Calculated properties

Compound  Space group  System  Theory  Result
SrSb2SnO6  R3  +1.5% uniaxial strain along [0001]  evGW@r2SCAN  calculated band gap 5.24 eV
RhSbSe  P2_13  external pressure of 10 GPa  HSE06  lowest zone-centre optic mode frequency (negative when imaginary) 109.5 cm⁻¹
SrCa2PbTe4  P2/m  -  r2SCAN  calculated band gap 2.47 eV
Zr3Au6Fe2Co  C2/m  in the Zr3Ir6Fe2Co lattice  PBEsol  near-Fermi-level density of states (DOS, window half-width ≈ 0.4 eV) 0.550 states/eV per atom